PBE0-D3(BJ) on r2SCAN+rVV10 geometries predicts that the reaction Si-N + H2S → Si-SH + H-N of one molecule with one Si-N bond in a-Si3N4 (at one 1.65 Å bond picked as typical, with the attacked Si bonded to 4 N, and the leaving N to 2 Si at an angle of 129° to the bond) (remark: a learned potential made the glass) has a calculated band gap Eg at Γ of the pristine host (no molecule present) of 5.17 eV and a calculated reactant-state energy gap of the cell at the Gamma point (molecule alongside) of 5.05 eV.
r2SCAN ΔSCF predicts that a Ga atom (with a share of the trapped electrons; neighbours O at 1.89, 1.90 and 1.93 Å; nearest metal Zn at 2.42 Å; 3.73 Å from the defect) at interstitial H (charge -1; as a hydroxyl; nearest metals Zn at 2.4 Å, Zn at 2.6 Å, In at 2.8 Å, Zn at 3.2 Å and In at 3.3 Å) in amorphous InGaZnO4 with a low mass density of 5.53 g cm⁻³ (remark: not checked against measurements; a learned potential made the glass; metals trap two of the electrons, and in HSE06 such forms are almost never as stable as charge +1; without the cell's charged background, about 0.2 eV higher per unit of positive charge) has a Ga 2p core-level binding energy shift relative to the Ga average in the defect-free film of -0.74 eV.
r2SCAN ΔSCF on r2SCAN+rVV10 geometries predicts that a C atom (in C11H13Hf; bonded to 3 H and Hf, and to Mo of the surface) of reacted HfCp2Me2 (split into C11H13Hf (on Mo) and CH3 (on Mo)) on clean Mo(110) (coverage 0.89 per nm²) (remark: its lab check passed, but had no case like this; other products may be lower) has a C 1s binding energy (referenced to the Fermi level, calibrated to one measured line) of 283.45 eV.
B2GP-PLYP-D3(BJ)//ωB97X-D3(BJ) predicts that gaseous Ru(NMe2)⁻ (triplet, anion of: (dimethylamido)ruthenium) (remark: the singlet is spin-contaminated, so the true gap is probably about twice this) has a triplet-to-singlet electronic energy change of 0.45 eV.